* hydroxylated α-cristobalite SiO₂(101) (single silanols, 4.9 OH/nm²), band of the O-H stretch of OH bonded to Hf (the highest in wavenumber of 3 such; one mode per cell) at the reacting site before the step Hf-O-H* + ZrCl4 → Hf-O-ZrCl3* + HCl (earlier: HfCl4 binds at O-H and loses Cl as HCl, then H2O replaces the grafted group's Cl with OH, releasing HCl (three times)), A_cell = 1.6 nm²: rev-vdW-DF2 mean length of the bonds involved in the stretch 0.964 Å
* H/Si(001)-(2×1) (fully covered apart from the reacting sites), band of the Si-Cl stretch of Cl bonded to Si (mixed with the motion of the slab's own bonds; one mode per cell) at the reacting site after the step BCl3(g) → BCl2* + Cl* (at the two atoms of one dimer (bare Si and bare Si)), A_cell = 2.4 nm²: GGA-PBEsol (remark: the product may have lower forms) mean length of the bonds involved in the stretch 2.087 Å
* β-Si₃N₄(0001) surface terminated with 6.0 NH₂ and 6.0 NH per nm², band of the antisymmetric Mo-F stretch of F bonded to Mo (mixed with the torsion of NH2 bonded to Si; the lower in wavenumber of 2 such; one mode per cell) at the reacting site after the step N-MoF5* + NH3 → N-MoF4(NH2)* + HF (earlier: MoF6 binds at N-H and loses F as HF; one surface proton had also moved), A_cell = 1.5 nm²: GGA-PBEsol (remark: the product may have lower forms) mean length of the bonds involved in the stretch 1.968 Å